DFT results

Calculations on LiEuOs4P4 (P4/mmm) with r2SCAN meta-GGA yield a largest atom-resolved magnetic moment of 6.83 μB, a Js of 0.51 T, an absolute spin polarisation at the Fermi level of 14 % and a magnetic energy difference ΔE = E_other − EFM (lowest-energy other order) of 0.0 meV per magnetic atom. With r2SCAN meta-GGA, we obtain for Nb2Mn4FeB2 (Pmmn) a largest atom-resolved magnetic moment of 3.84 μB, a Js of 0.00 T, an absolute spin polarisation at the Fermi level of 0.0 % and a magnetic energy difference ΔE = E_other − EFM (lowest-energy other order) of -187.5 meV per magnetic atom. Calculations on CaCoFe3Na3O8 (P1) with r2SCAN meta-GGA yield a largest atom-resolved magnetic moment of 3.52 μB, a Js of 0.11 T and a magnetic energy difference ΔE = E_other − EFM (lowest-energy other order) of -256 meV per magnetic atom. With r2SCAN meta-GGA, we obtain for Cs2TcCl6 (cesium hexachlorotechnetate(IV)) (Fm-3m) a largest atom-resolved magnetic moment of 2.08 μB, a Js of 0.00 T and a magnetic energy difference ΔE = E_other − EFM (lowest-energy other order) of -4 meV per magnetic atom.